Calculations on the formation of HCO* and OH* from HCOOH* on molybdenum (110) precovered with (CH3)3CN at an areal density of 1.7 × 10¹⁴ cm⁻² (A = 1.75 nm²) with r²SCAN+rVV10//rev-vdW-DF2 (remark: the same calculation in rev-vdW-DF2 missed its lab check on clean surfaces' barriers; any barrier to entering the layer is left out) yield an energy of the activated complex relative to the reactant in the gas phase of -1.71 eV.